Relaxed structures from a DFT study of Sn on Si's site at the Si core of the Frank partial of vacancy type in SiC (P63mc)

They can include metastable forms and reference structures, such as a clean host or a free molecule. Learned potentials proposed many of the starting structures, and made any amorphous part.

The defect in the dipole's cell (C360Si359Sn, charge -2), relaxed in r2SCAN:
720
Lattice="15.9459 -19.0004 0.0069 16.0182 19.0004 0.1043 0 0 12.3107" pbc="T T T"
C 14.193 -6.483 0.044
Si 24.799 -8.043 0.066
C 19.475 -6.552 0.061
Si 15.98 -5.926 0.058
Si 21.231 -5.87 0.065
C 16.024 -4.058 0.087
C 21.239 -4.015 0.076
C 10.705 -3.705 0.06
Si 17.791 -3.435 0.088
Si 12.545 -3.334 0.091
C 17.859 -1.565 0.111
Si 16.125 -0.933 0.13
Si 21.313 -0.904 0.078
C 16.109 0.931 0.15
C 21.246 0.918 0.138
Si 19.531 1.543 0.131
C 8.985 2.864 0.114
C 14.289 3.41 0.143
C 19.491 3.419 0.114
Si 10.732 3.745 0.144
Si 21.262 3.967 0.104
Si 16.033 4.054 0.127
C 10.689 5.603 0.109
Si 7.119 5.745 0.064
C 21.281 5.843 0.092
C 16.011 5.929 0.107
Si 12.46 6.373 0.109
Si 17.776 6.566 0.098
C 7.128 7.651 0.063
C 12.47 8.251 0.092
C 17.77 8.461 0.084
Si 10.662 8.68 0.084
Si 15.995 9.075 0.085
C 10.665 10.558 0.067
C 12.683 -1.509 0.166
Si 10.975 -0.869 0.221
Si 14.381 1.55 0.18
C 11.035 0.919 0.278
Si 9.217 1.023 0.389
Si 6.352 0.23 1.224
C 7.995 -3.318 1.407
Si 4.455 -2.307 1.425
C 4.493 -0.357 1.353
Si 0.792 0.325 1.448
C 16.792 -16.75 1.486
C 18.623 -14.199 1.525
C 13.258 -14.008 1.518
Si 15.046 -13.473 1.524
Si 20.409 -13.518 1.549
C 15.053 -11.557 1.547
C 9.736 -11.087 1.527
Si 13.293 -10.812 1.542
C 7.946 -8.384 1.506
Si 11.514 -8.142 1.541
C 6.164 -5.675 1.48
Si 7.968 -5.225 1.465
C 2.629 -2.903 1.457
C 6.349 2.285 1.48
Si 2.667 2.878 1.478
C 20.404 -11.59 1.574
Si 18.61 -10.995 1.562
C 18.598 -9.098 1.578
C 13.269 -8.921 1.556
C 23.925 -8.753 1.602
Si 16.83 -8.454 1.574
Si 22.118 -8.309 1.593
C 16.841 -6.566 1.595
C 22.113 -6.445 1.604
C 11.518 -6.26 1.555
Si 18.608 -5.936 1.603
Si 13.338 -5.828 1.586
Si 23.861 -5.711 1.605
C 18.64 -4.066 1.623
C 13.393 -3.98 1.625
C 23.832 -3.892 1.607
Si 15.179 -3.415 1.631
Si 20.395 -3.404 1.622
Si 25.549 -3.077 1.606
Si 9.814 -3.01 1.603
C 29.116 -2.936 1.596
C 20.477 -1.548 1.639
Sn 24.272 -1.035 1.602
C 30.909 -0.303 1.577
Si 27.267 0.598 1.581
C 25.423 0.697 1.555
C 27.422 2.586 1.602
Si 29.217 3.059 1.603
Si 8.036 3.307 1.628
C 22.107 3.35 1.642
Si 23.892 3.802 1.608
C 8.03 5.217 1.615
C 23.94 5.659 1.614
C 18.643 5.929 1.638
Si 25.761 6.012 1.621
Si 9.778 6.096 1.64
Si 15.129 6.534 1.643
Si 20.423 6.496 1.629
C 9.799 7.978 1.625
Si 7.983 8.372 1.605
C 15.125 8.421 1.627
C 20.42 8.386 1.619
Si 23.995 8.722 1.617
Si 13.332 8.939 1.627
Si 18.659 9.071 1.62
C 13.321 10.837 1.611
C 18.643 10.974 1.607
Si 11.512 11.295 1.606
Si 22.203 11.413 1.604
Si 16.859 11.631 1.607
C 11.498 13.206 1.599
C 16.842 13.554 1.594
Si 13.217 14.088 1.597
Si 18.638 14.172 1.584
Si 14.975 16.758 1.579
C 15.267 -1.553 1.669
Si 13.544 -0.914 1.702
Si 18.724 -0.935 1.651
C 13.557 0.927 1.73
C 18.675 0.927 1.671
Si 22.217 1.476 1.687
Si 16.951 1.56 1.683
C 11.675 3.321 1.693
C 16.892 3.438 1.665
Si 13.409 3.989 1.679
Si 18.647 4.048 1.653
C 13.371 5.84 1.651
C 9.944 -1.178 1.79
Si 11.822 1.506 1.79
C 8.759 -0.07 2.038
C 7.279 -0.562 2.608
Si 7.178 -2.512 2.901
Si 3.565 0.305 2.928
C 14.059 -16.681 3.034
Si 15.881 -16.094 3.033
Si 8.847 -7.849 3.045
C 8.831 -5.948 3.021
Si 5.311 -4.949 3.012
C 5.344 -3.004 2.974
C 1.724 -0.324 2.974
C 3.59 2.237 3.008
Si 5.404 2.907 3.029
C 15.924 -14.166 3.059
Si 17.718 -13.554 3.069
Si 12.394 -13.282 3.06
C 17.722 -11.635 3.096
C 12.394 -11.368 3.077
Si 15.947 -10.963 3.091
Si 21.266 -10.886 3.121
Si 10.64 -10.564 3.069
C 15.937 -9.069 3.108
C 21.252 -9.001 3.128
C 10.602 -8.67 3.075
Si 14.179 -8.36 3.101
Si 19.472 -8.436 3.123
Si 24.799 -8.043 3.143
C 19.475 -6.553 3.14
C 14.193 -6.483 3.123
C 24.801 -6.177 3.144
Si 15.98 -5.927 3.137
Si 21.231 -5.871 3.146
Si 10.659 -5.57 3.094
C 10.705 -3.705 3.138
Si 28.168 -2.327 3.136
C 28.098 -0.257 3.122
Si 29.973 0.359 3.123
Si 24.507 1.325 3.086
Si 26.56 3.349 3.147
C 5.386 4.87 3.08
Si 7.119 5.745 3.142
C 7.128 7.651 3.141
C 10.665 10.558 3.147
C 21.304 10.845 3.145
C 15.976 10.979 3.149
Si 14.175 11.551 3.148
Si 19.539 11.583 3.143
C 14.148 13.492 3.137
C 19.528 13.505 3.126
Si 15.928 14.188 3.131
C 15.907 16.116 3.118
Si 17.728 16.751 3.1
Si 26.53 -5.281 3.157
C 16.024 -4.058 3.165
C 21.238 -4.016 3.161
Si 17.791 -3.435 3.166
C 26.515 -3.368 3.164
Si 12.545 -3.334 3.168
Si 22.973 -3.331 3.174
C 17.859 -1.565 3.19
C 12.683 -1.509 3.244
Si 16.125 -0.933 3.206
Si 21.313 -0.905 3.203
C 16.11 0.931 3.226
C 21.251 0.919 3.222
Si 19.533 1.543 3.21
C 8.985 2.864 3.192
C 24.724 3.153 3.157
C 14.289 3.41 3.22
C 19.492 3.419 3.191
Si 10.732 3.745 3.221
Si 21.262 3.967 3.181
Si 16.033 4.054 3.203
C 26.619 5.275 3.159
C 10.689 5.603 3.186
C 21.281 5.842 3.169
C 16.011 5.929 3.184
Si 23.08 6.326 3.157
Si 12.46 6.373 3.186
Si 17.776 6.565 3.175
C 23.078 8.207 3.156
C 12.47 8.251 3.169
C 17.77 8.461 3.161
Si 10.662 8.68 3.162
Si 21.324 8.95 3.155
Si 15.995 9.075 3.163
C 23.053 -1.476 3.289
Si 10.975 -0.869 3.298
Si 14.381 1.55 3.256
C 11.035 0.919 3.355
Si 9.217 1.023 3.466
Si 6.352 0.229 4.302
C 4.493 -0.358 4.431
Si 7.968 -5.225 4.542
C 7.995 -3.318 4.484
C 2.629 -2.903 4.535
Si 4.455 -2.307 4.503
Si 0.791 0.324 4.527
C 16.791 -16.751 4.565
C 18.623 -14.2 4.604
C 13.242 -14.029 4.595
Si 15.036 -13.484 4.602
Si 20.408 -13.519 4.627
C 15.048 -11.564 4.624
C 9.735 -11.089 4.605
Si 18.61 -10.996 4.641
Si 13.29 -10.815 4.621
C 13.268 -8.923 4.634
C 7.946 -8.384 4.584
Si 11.514 -8.143 4.62
C 11.517 -6.261 4.633
C 6.164 -5.675 4.558
C 25.289 0.462 4.63
C 6.349 2.284 4.558
Si 2.666 2.878 4.557
C 20.404 -11.59 4.652
C 18.598 -9.098 4.657
C 23.925 -8.753 4.681
Si 16.83 -8.454 4.653
Si 22.119 -8.308 4.672
C 16.84 -6.567 4.674
C 22.117 -6.445 4.683
Si 18.607 -5.936 4.681
Si 13.337 -5.829 4.664
Si 23.869 -5.719 4.688
C 18.636 -4.067 4.702
C 13.392 -3.98 4.703
C 23.847 -3.911 4.696
Si 15.178 -3.415 4.709
Si 20.387 -3.402 4.703
Si 9.814 -3.01 4.681
Si 25.485 -2.965 4.685
C 29.117 -2.934 4.675
C 15.266 -1.552 4.746
C 20.451 -1.548 4.734
Si 24.198 -1.075 4.709
Si 18.711 -0.933 4.736
C 30.907 -0.304 4.657
Si 27.19 0.53 4.657
C 18.67 0.929 4.748
C 27.378 2.531 4.679
Si 29.191 3.03 4.681
Si 8.036 3.307 4.706
C 16.891 3.439 4.743
C 22.1 3.354 4.723
Si 23.885 3.804 4.696
Si 18.646 4.048 4.73
C 8.03 5.216 4.693
C 23.937 5.659 4.697
C 13.372 5.84 4.728
C 18.642 5.929 4.715
Si 25.758 6.008 4.7
Si 9.778 6.096 4.718
Si 15.129 6.534 4.721
Si 20.423 6.496 4.706
C 9.799 7.978 4.703
Si 7.983 8.372 4.683
C 15.125 8.42 4.705
C 20.419 8.387 4.696
Si 23.995 8.721 4.696
Si 13.332 8.939 4.705
Si 18.659 9.071 4.697
C 13.322 10.836 4.689
C 18.643 10.973 4.685
Si 11.513 11.293 4.689
Si 22.202 11.412 4.682
Si 16.86 11.631 4.685
C 11.502 13.201 4.687
C 16.842 13.554 4.671
Si 13.217 14.089 4.676
Si 18.638 14.172 4.662
Si 14.974 16.758 4.658
Si 13.543 -0.914 4.779
C 13.557 0.927 4.807
Si 22.19 1.485 4.783
Si 16.947 1.561 4.759
C 11.675 3.321 4.771
Si 13.409 3.989 4.756
C 9.944 -1.178 4.867
Si 11.821 1.506 4.868
C 8.758 -0.07 5.116
C 7.279 -0.562 5.686
Si 7.178 -2.512 5.979
Si 3.565 0.304 6.006
C 14.049 -16.689 6.111
Si 15.874 -16.098 6.109
C 15.919 -14.17 6.136
Si 17.715 -13.556 6.146
Si 12.384 -13.294 6.138
Si 10.638 -10.567 6.147
Si 8.847 -7.849 6.122
C 8.831 -5.948 6.099
Si 5.312 -4.95 6.09
C 5.345 -3.004 6.051
C 1.724 -0.325 6.052
C 3.59 2.237 6.085
Si 5.404 2.907 6.107
C 17.72 -11.636 6.173
C 12.389 -11.377 6.155
Si 15.945 -10.967 6.168
Si 21.266 -10.886 6.199
C 15.936 -9.071 6.186
C 21.252 -9.001 6.206
C 10.602 -8.672 6.153
Si 14.178 -8.362 6.179
Si 19.474 -8.434 6.2
Si 24.801 -8.045 6.223
C 14.193 -6.484 6.201
C 19.479 -6.549 6.218
C 24.804 -6.182 6.225
Si 15.98 -5.927 6.215
Si 21.236 -5.864 6.222
Si 10.659 -5.57 6.171
Si 26.52 -5.261 6.225
C 16.023 -4.058 6.244
C 21.248 -4.003 6.236
C 10.705 -3.705 6.216
Si 17.788 -3.435 6.245
Si 12.544 -3.334 6.246
Si 22.991 -3.314 6.23
C 26.492 -3.336 6.221
Si 28.158 -2.325 6.212
C 23.143 -1.428 6.246
C 28.079 -0.27 6.199
Si 29.961 0.354 6.198
Si 24.447 1.264 6.152
C 24.709 3.103 6.22
Si 26.542 3.321 6.224
C 5.386 4.87 6.158
C 26.609 5.255 6.236
Si 7.119 5.745 6.219
C 21.278 5.845 6.247
Si 23.078 6.325 6.236
C 7.128 7.65 6.219
C 12.47 8.25 6.247
C 23.077 8.206 6.235
C 17.77 8.461 6.239
Si 10.662 8.678 6.241
Si 21.323 8.95 6.233
Si 15.995 9.075 6.24
C 10.665 10.555 6.226
C 21.304 10.845 6.223
C 15.976 10.979 6.227
Si 14.176 11.552 6.226
Si 19.539 11.583 6.221
C 14.15 13.492 6.215
C 19.528 13.505 6.204
Si 15.929 14.188 6.209
C 15.907 16.116 6.196
Si 17.728 16.75 6.178
C 17.851 -1.565 6.271
C 12.682 -1.509 6.321
Si 16.12 -0.933 6.286
Si 21.342 -0.904 6.262
C 16.107 0.931 6.303
C 21.233 0.917 6.302
Si 19.522 1.543 6.289
Si 14.38 1.55 6.334
C 8.985 2.864 6.269
C 14.289 3.41 6.298
C 19.488 3.42 6.269
Si 10.732 3.745 6.299
Si 21.256 3.971 6.261
Si 16.032 4.054 6.281
C 10.689 5.603 6.264
C 16.01 5.929 6.261
Si 12.46 6.373 6.264
Si 17.775 6.566 6.253
Si 10.974 -0.869 6.376
C 11.035 0.919 6.433
Si 9.217 1.023 6.544
Si 6.352 0.229 7.38
C 4.493 -0.358 7.509
C 16.788 -16.752 7.641
C 6.164 -5.675 7.636
Si 7.968 -5.225 7.62
C 7.995 -3.318 7.562
C 2.629 -2.903 7.612
Si 4.456 -2.307 7.581
Si 0.788 0.323 7.603
C 6.349 2.284 7.635
Si 2.664 2.877 7.633
C 18.621 -14.201 7.68
C 13.239 -14.033 7.673
Si 15.033 -13.487 7.679
Si 20.408 -13.519 7.704
C 15.046 -11.566 7.702
C 20.403 -11.591 7.729
C 9.733 -11.094 7.682
Si 18.609 -10.996 7.718
Si 13.288 -10.819 7.697
C 18.598 -9.097 7.733
C 13.267 -8.925 7.711
Si 16.83 -8.454 7.73
C 7.946 -8.384 7.661
Si 22.119 -8.307 7.749
Si 11.514 -8.144 7.697
C 11.517 -6.261 7.711
Si 13.337 -5.829 7.741
C 30.902 -0.306 7.732
C 25.275 0.466 7.714
Si 27.18 0.527 7.737
C 16.843 13.554 7.749
Si 18.638 14.172 7.74
Si 14.971 16.756 7.735
C 23.925 -8.755 7.758
C 16.842 -6.566 7.75
C 22.117 -6.442 7.759
Si 18.609 -5.934 7.758
Si 23.868 -5.713 7.76
C 18.639 -4.065 7.778
C 13.391 -3.98 7.781
C 23.845 -3.9 7.763
Si 15.176 -3.415 7.787
Si 20.393 -3.401 7.777
Si 9.814 -3.01 7.758
Si 25.488 -2.96 7.761
C 29.113 -2.935 7.751
C 15.261 -1.552 7.824
C 20.472 -1.547 7.795
Si 24.212 -1.075 7.754
Si 18.72 -0.933 7.806
C 18.665 0.928 7.826
Si 16.944 1.561 7.838
C 27.374 2.524 7.758
Si 29.186 3.026 7.759
Si 8.036 3.307 7.783
C 11.675 3.321 7.848
C 16.889 3.439 7.821
C 22.094 3.352 7.799
Si 23.882 3.784 7.766
Si 13.409 3.989 7.834
Si 18.644 4.049 7.808
C 8.03 5.216 7.77
C 23.936 5.645 7.769
C 13.372 5.84 7.806
C 18.641 5.929 7.793
Si 25.755 6 7.777
Si 9.778 6.095 7.795
Si 15.128 6.534 7.798
Si 20.421 6.498 7.785
C 9.798 7.976 7.781
Si 7.983 8.371 7.76
C 15.125 8.421 7.783
C 20.418 8.387 7.774
Si 23.995 8.722 7.773
Si 13.331 8.94 7.782
Si 18.658 9.072 7.775
C 13.32 10.839 7.767
C 18.643 10.974 7.762
Si 11.511 11.299 7.762
Si 22.202 11.412 7.76
Si 16.86 11.631 7.762
C 11.497 13.212 7.755
Si 13.216 14.091 7.752
C 9.944 -1.178 7.945
Si 13.54 -0.913 7.857
C 13.556 0.928 7.885
Si 11.821 1.507 7.946
Si 22.18 1.482 7.851
C 8.759 -0.07 8.194
C 7.279 -0.562 8.764
C 5.345 -3.004 9.129
Si 7.178 -2.512 9.057
C 1.724 -0.325 9.128
Si 3.565 0.304 9.083
C 14.049 -16.689 9.188
Si 15.874 -16.098 9.186
C 15.919 -14.17 9.213
Si 17.715 -13.556 9.223
Si 12.384 -13.295 9.216
C 17.72 -11.636 9.25
C 12.389 -11.377 9.233
Si 15.945 -10.967 9.245
Si 10.638 -10.567 9.223
C 10.602 -8.672 9.229
Si 8.847 -7.849 9.2
C 8.831 -5.948 9.177
Si 10.659 -5.57 9.249
Si 5.312 -4.949 9.168
C 3.59 2.237 9.162
Si 5.404 2.907 9.184
C 5.386 4.87 9.235
Si 21.266 -10.886 9.276
C 15.936 -9.071 9.262
C 21.252 -9.001 9.282
Si 14.178 -8.362 9.255
Si 19.474 -8.434 9.277
Si 24.801 -8.045 9.297
C 14.193 -6.484 9.277
C 19.479 -6.549 9.295
C 24.804 -6.181 9.296
Si 15.979 -5.927 9.291
Si 21.236 -5.864 9.299
Si 26.52 -5.261 9.299
C 16.023 -4.058 9.32
C 21.248 -4.003 9.312
C 10.705 -3.705 9.294
Si 17.788 -3.435 9.32
Si 12.544 -3.334 9.324
Si 22.991 -3.313 9.298
C 26.492 -3.336 9.299
Si 28.158 -2.325 9.29
C 17.851 -1.565 9.34
C 23.142 -1.427 9.276
Si 21.341 -0.903 9.331
C 28.079 -0.27 9.278
Si 29.96 0.354 9.275
Si 24.44 1.264 9.251
C 8.985 2.864 9.347
C 24.71 3.104 9.296
Si 26.541 3.321 9.301
C 19.487 3.42 9.347
Si 21.255 3.971 9.337
C 26.609 5.255 9.314
C 10.689 5.603 9.342
Si 7.119 5.745 9.297
C 21.278 5.845 9.324
C 16.01 5.929 9.339
Si 23.078 6.325 9.309
Si 12.46 6.373 9.342
Si 17.775 6.566 9.331
C 7.128 7.65 9.296
C 23.077 8.207 9.31
C 12.47 8.25 9.324
C 17.77 8.461 9.317
Si 10.662 8.678 9.317
Si 21.323 8.95 9.311
Si 15.995 9.075 9.318
C 10.665 10.555 9.3
C 21.304 10.845 9.3
C 15.976 10.979 9.304
Si 14.176 11.552 9.303
Si 19.539 11.583 9.298
C 14.15 13.492 9.291
C 19.528 13.505 9.281
Si 15.929 14.188 9.286
C 15.907 16.116 9.272
Si 17.728 16.75 9.254
C 12.682 -1.509 9.4
Si 16.12 -0.933 9.36
C 16.106 0.931 9.382
C 21.23 0.917 9.375
Si 19.52 1.543 9.365
Si 14.379 1.55 9.412
C 14.288 3.41 9.376
Si 10.732 3.745 9.377
Si 16.032 4.054 9.359
Si 10.974 -0.869 9.454
C 11.035 0.919 9.511
Si 9.217 1.023 9.622
Si 6.352 0.229 10.457
C 7.995 -3.318 10.64
C 4.493 -0.358 10.586
C 16.791 -16.751 10.717
C 7.945 -8.384 10.739
C 6.164 -5.675 10.713
Si 7.968 -5.225 10.698
C 2.629 -2.903 10.689
Si 4.455 -2.307 10.658
Si 0.791 0.324 10.68
C 6.349 2.284 10.713
Si 2.666 2.878 10.71
C 18.623 -14.2 10.757
C 13.242 -14.029 10.751
Si 15.036 -13.484 10.756
Si 20.408 -13.519 10.781
C 15.048 -11.564 10.78
C 20.404 -11.59 10.806
C 9.735 -11.089 10.76
Si 18.61 -10.995 10.794
Si 13.29 -10.815 10.774
C 18.598 -9.097 10.81
C 13.268 -8.923 10.788
C 23.925 -8.753 10.835
Si 16.83 -8.454 10.806
Si 22.118 -8.308 10.826
Si 11.514 -8.143 10.773
C 16.84 -6.567 10.827
C 22.117 -6.445 10.836
C 11.517 -6.261 10.788
Si 18.607 -5.936 10.835
Si 13.337 -5.828 10.818
Si 23.869 -5.718 10.832
C 23.847 -3.91 10.83
Si 9.814 -3.01 10.836
Si 25.483 -2.963 10.837
C 29.117 -2.934 10.826
Si 24.196 -1.071 10.799
C 30.908 -0.304 10.807
C 25.29 0.463 10.797
Si 27.189 0.53 10.818
C 27.378 2.53 10.836
Si 29.191 3.03 10.836
Si 23.884 3.804 10.834
C 8.03 5.216 10.848
C 23.936 5.659 10.842
Si 7.983 8.372 10.837
Si 23.995 8.721 10.85
C 13.322 10.836 10.844
C 18.643 10.974 10.84
Si 11.513 11.293 10.835
Si 22.202 11.412 10.837
Si 16.859 11.631 10.84
C 11.502 13.201 10.823
C 16.842 13.554 10.826
Si 13.217 14.089 10.828
Si 18.638 14.172 10.817
Si 14.974 16.758 10.811
C 18.636 -4.067 10.854
C 13.392 -3.98 10.858
Si 15.178 -3.415 10.864
Si 20.387 -3.402 10.851
C 15.266 -1.552 10.902
C 20.45 -1.549 10.857
Si 13.543 -0.914 10.935
Si 18.71 -0.933 10.876
C 18.667 0.928 10.905
Si 22.195 1.483 10.911
Si 16.946 1.561 10.916
Si 8.036 3.307 10.861
C 11.675 3.321 10.926
C 16.89 3.44 10.899
C 22.099 3.355 10.874
Si 13.409 3.989 10.912
Si 18.646 4.048 10.887
C 13.372 5.84 10.884
C 18.642 5.929 10.871
Si 25.758 6.008 10.853
Si 9.778 6.096 10.873
Si 15.129 6.534 10.877
Si 20.422 6.497 10.863
C 9.799 7.978 10.858
C 15.125 8.42 10.86
C 20.419 8.387 10.852
Si 13.332 8.939 10.86
Si 18.659 9.071 10.853
C 9.944 -1.178 11.023
C 13.557 0.927 10.964
Si 11.821 1.507 11.024
C 8.758 -0.07 11.272
C 7.279 -0.562 11.841
Si 7.178 -2.511 12.134
Si 5.311 -4.949 12.245
C 5.345 -3.004 12.207
C 23.053 -1.473 12.235
C 1.724 -0.324 12.206
Si 3.565 0.305 12.161
C 3.59 2.237 12.24
C 14.059 -16.682 12.265
Si 15.881 -16.094 12.263
C 15.924 -14.166 12.29
Si 17.718 -13.554 12.3
Si 12.393 -13.282 12.293
C 17.722 -11.635 12.327
C 12.394 -11.368 12.31
Si 15.947 -10.963 12.322
Si 10.64 -10.564 12.301
C 15.937 -9.069 12.339
C 10.602 -8.67 12.307
Si 14.179 -8.36 12.333
Si 8.847 -7.849 12.277
C 8.831 -5.948 12.254
Si 10.659 -5.57 12.326
Si 24.497 1.321 12.316
Si 5.404 2.907 12.261
C 5.386 4.87 12.313
C 15.907 16.116 12.35
Si 17.728 16.751 12.332
Si 21.266 -10.886 12.353
C 21.252 -9.001 12.36
Si 19.472 -8.436 12.355
C 24.801 -6.176 12.376
Si 26.53 -5.28 12.366
C 26.515 -3.367 12.356
Si 22.974 -3.329 12.353
Si 28.168 -2.326 12.366
C 28.099 -0.258 12.355
Si 29.974 0.359 12.351
C 24.723 3.152 12.359
Si 26.559 3.348 12.377
C 26.619 5.274 12.391
Si 23.08 6.326 12.387
C 23.078 8.207 12.388
Si 21.323 8.95 12.388
C 21.304 10.845 12.378
C 15.976 10.979 12.382
Si 14.175 11.551 12.38
Si 19.539 11.583 12.376
C 14.149 13.492 12.369
C 19.528 13.505 12.359
Si 15.928 14.188 12.364
